First-principles data

With PET-OMat-S (machine-learned potential), we obtain for Cd2Zn3TeSSe3 [Pm] a bulk modulus K of 48 GPa. Calculations on Bi₆Se₄S₂Te₃ [Cm] with PET-OMat-S+D3(BJ) (machine-learned potential) yield a bulk modulus K of 36 GPa. With DFT-PBEsol, we obtain for BaSr3S4 [P4/mmm] a bulk modulus K of 51 GPa. With DFT-PBEsol, we obtain for Nb₆WRh [I4/mmm] a bulk modulus K of 214 GPa. Calculations on BaZn₂Bi₂ [I4/mmm] with DFT-HSE06 yield a bulk modulus K of 43 GPa. Calculations on HfCoPt₂ [I4/mmm] with PET-OMat-S (machine-learned potential) yield a bulk modulus K of 202 GPa. With SevenNet-0 (machine-learned potential), we obtain for CsRb2Mg12As9 [Cmmm] a bulk modulus K of 23 GPa. With SevenNet-0 (machine-learned potential), we obtain for SmLu3S8 [P1] a bulk modulus K of 84 GPa. Calculations on Fe₂PtAu [P4/mmm] with EAM (force field) yield a bulk modulus K of 183 GPa. Calculations on La₃Li₃Sb₄ [I4̄3d] with MACE-MPA-0 (machine-learned potential) yield a bulk modulus K of 39 GPa. Calculations on CaBiO₂I [Cmcm] with DFT-PBEsol yield a bulk modulus K of 45 GPa. Calculations on SrCaAuO₂Cl [P2/m] with DFT-PBEsol yield a bulk modulus K of 58 GPa.